Computed values

optB88-vdW//rev-vdW-DF2 predicts that the decomposition of surface-bound CH3CHO to surface-bound CH3CO and hydrogen adatom on Ru(10-15) (remark: not checked against measurements) has a ΔE_rxn (species adsorbed separately) of -0.30 eV.

HSE06 on r²SCAN geometries gives an H atom (of a hydroxyl; nearest O at 0.982 and 1.85 Å; its O has Zn at 2.06 Å (which has 4 O), In at 2.23 Å (6 O), In at 2.28 Å (5 O)) at interstitial H (charge +1; as a hydroxyl; nearest metals In at 2.4 Å, Zn at 2.5 Å, In at 2.6 Å, Zn at 2.9 Å and In at 3.2 Å) in amorphous In-Zn oxide (In:Zn = 5:1) (remark: such values missed their lab check, which had only other elements; a learned potential made the glass) a ²H C_Q of 0.249 MHz and an asymmetry ηQ of the quadrupole coupling tensor of 0.06.

ωB97M-V//r²SCAN+rVV10 predicts that the reaction Y(acac)3* → Y vacancy + Y(acac)3(g) at a top Y atom (originally bonded to 8 F) on YF3 (010) surface (1.66 nm² supercell) (remark: not checked against measurements; a state may be metastable) has an E_des of the etch product of 5.00 eV.

GGA-PBEsol predicts that GaN with dual cation substitution by Zn (4.17%) and Hf (4.17%) in the layered-hexagonal (h-BN-type) phase, layers held planar (0 GPa, Ga44Zn2Hf2N48 quasirandom supercell, single configuration) (remark: not checked against measurements) has an energy relative to the wurtzite phase of 408.3 meV per formula unit.

rev-vdW-DF2 gives AlCl2F adsorbed on Al/Ir-terminated IrAl(110) (remark: this method missed its lab check on binding energies) a Gibbs adsorption energy within the harmonic approximation at 200 °C and 10 Pa of -0.88 eV, a Gibbs adsorption energy within the harmonic approximation at 300 °C and 10 Pa of -0.61 eV and a Gibbs adsorption energy within the harmonic approximation at 400 °C and 10 Pa of -0.35 eV.

PBEsol ΔSCF on r²SCAN+rVV10 geometries predicts that a Si atom (in H7NSi3; bonded to 2 H and N, and to Si and Ti of the surface) of reacted trisilylamine (split into H8NSi3 (on Si and Ti) and H (on Si and Ti)) on clean C54-TiSi2(001) (areal coverage of 0.64 per square nanometer) (remark: its lab check passed, but had no case like this; the thin slab distorts; the surface is metastable, as it has a lower form; other products may be lower) has a Si 2p3/2 BE (vs. EF, one-point calibration to experiment) of 100.62 eV and a Si 2p3/2 relative binding energy (substrate line set to zero) of 1.46 eV.

optB88-vdW//rev-vdW-DF2 predicts that the reaction Al(EtCp)Cl2* → AlCl2* + (EtCp)* on Al-terminated RuAl(100) (remark: this method puts whole depositions too far uphill) has a ΔE_rxn (species adsorbed separately) of 0.44 eV.

detailed balance with unit sticking on r²SCAN+rVV10//rev-vdW-DF2 gives Mo(N(CH3)2)4 adsorbed on Mo(111) (remark: the same calculation in rev-vdW-DF2 missed its lab check on binding energies) a log10 of the thermal desorption rate constant k_des in s⁻¹ at 200 °C of -20.4, a log10 of the thermal desorption rate constant k_des in s⁻¹ at 300 °C of -13.2 and a log10 of the thermal desorption rate constant k_des in s⁻¹ at 400 °C of -8.1.

CCSD(T)//PBE0-D3(BJ) gives the gas-phase reaction MoCl5 + HF → MoFCl4 + HCl (remark: not checked against measurements) a ΔH_rxn at 298 K of -1.7 kJ/mol.

r²SCAN+rVV10 gives the reaction SiH3CH3(g) → SiH3* + CH3* (dissociative adsorption; SiH3 goes to the Ge atom and CH3 to the Si atom) at neighbouring atoms of two dimers in one row (bare Si and bare Ge) on hydrogen-passivated (2×1) reconstruction of the silicon (001) surface, outside the reaction site (2.36 nm² supercell) a d(Si–Ge) at the TS (bond formed) of 3.17 Å, a d(C–Si) at the TS (bond formed) of 1.98 Å, a transition-state interatomic distance of the Si–C bond broken in the reaction of 2.25 Å and a lower bound on the magnitude of the imaginary frequency at the transition state of 334 1/cm.

r²SCAN gives substitutional W on the Li site (WLi) in ferroelectric lithium metatantalate (space group R3c, no. 161) a distance between W and its nearest neighbor O in the +5 charge state of 1.85 Å, a W off-site displacement, q = +5 of 0.14 Å, a distance between W and its nearest neighbor O in the +4 charge state of 1.85 Å, a W off-site displacement, q = +4 of 0.16 Å, a distance between W and its nearest neighbor O in the +3 charge state of 1.96 Å and a W off-site displacement, q = +3 of 0.19 Å.

r²SCAN+rVV10 predicts that the reaction O-H* + Ru(EtCp)2 → O-Ru(EtCp)* + EtCpH (Ru(EtCp)2 = bis(ethylcyclopentadienyl)ruthenium) on a-InGaZnO4 slab with 6.9 surface OH per nm² (surface cell area 1.16 nm²) (remark: one patch of a glass that a learned potential made; the slab has a lower form) has a ΔE_ZPE of the transition state with respect to the isolated reactants of -0.02 eV.